compound & system & method & remark & In 1s binding energy shift in the initial-state approximation, relative to the In mean in the pristine film [eV] & change in the atom's initial-state In 1s binding energy on introducing the defect [eV] \\
\hline
amorphous InGaZnO$_4$ quenched at 270 K/ps & In atom (neighbours O at 2.13, 2.13, 2.20 and 2.30 Å; H at 1.72 Å; nearest metal Zn at 3.19 Å; 1.72 Å from the defect) at interstitial H (charge -1; as H on metal; nearest metals In at 1.7 Å, Zn at 3.0 Å, Ga at 3.2 Å, Zn at 3.4 Å and Zn at 3.5 Å) & r²SCAN & not checked against measurements; a learned potential made the glass; usually not the lowest form at this charge; without the cell's charged background, about 0.2 eV higher per unit of positive charge; with the core hole its sign may differ & -0.01 & -0.56 \\
amorphous In-Ga-Zn oxide (In:Ga:Zn = 4:1:1) & In atom (bonded to 5 O; 3.87 Å from the defect) (the higher in shift of 2 such) at an O vacancy (charge 0; the missing O was bonded to 1 In and 2 Ga; nearest metals Ga at 1.4 Å, In at 1.9 Å, Ga at 2.0 Å, In at 3.5 Å and In at 3.6 Å) & r²SCAN & not checked against measurements; a learned potential made the glass; with the core hole its sign may differ & 0.43 & 0.26 \\